Formula  Symmetry  System  Theory  DOS within ~0.2 eV of E$_F$ [states/eV per atom]  Strain energy E$_s$ [meV/atom]  σ (uniaxial, tension positive) [GPa]
Ba2TaO4  I4/mmm  -0.8% uniaxial strain along [001]  r2SCAN+rVV10  0.284  0.510  -1.558